DFT results

crystal, symmetry, functional, remark, ΔHf [eV atom⁻¹]
Sn2ZrHfO6, Pmm2, r2SCAN meta-GGA, -, -2.68
In₄Te₂SeS, "Cm, No. 8", DFT (PBEsol), -, -0.32
Mg₂CdO₃, "Immm, No. 71", RPBE+D3, doubtful: it includes the strain energy of another functional's geometry, -2.03
Hg₂Cd₂S₃Se, "P3m1, No. 156", PBE+D3, -, -0.43
NbWTe₄, "P6̄m2, No. 187", r²SCAN+rVV10, doubtful: it includes the strain energy of another functional's geometry, -0.28
AgBiSbI, "R3m, No. 160", r²SCAN+D4, -, -0.20
Ge₂ZrHfO₆, "P4/mmm, No. 123", DFT (PBE), doubtful: it includes the strain energy of another functional's geometry, -2.06
CoAgCu₆, "P4/mmm, No. 123", optB88-vdW, doubtful: it includes the strain energy of another functional's geometry, 0.12
YScAl₂O₆, "P2₁/c, No. 14", revTPSS, doubtful: it includes the strain energy of another functional's geometry, -3.12
SnGe₃SSe₃, "R3m, No. 160", SevenNet-0 (machine-learned potential), doubtful: it relaxed to a cell whose proportions differ from the given one's by over 8%, -0.27
Ge₂InScTe₅, "P3m1, No. 156", rev-vdW-DF2, -, -0.43
RuMoN₂, "R3̄m, No. 166", DFT (PBEsol), doubtful: it includes the strain energy of another functional's geometry, 0.19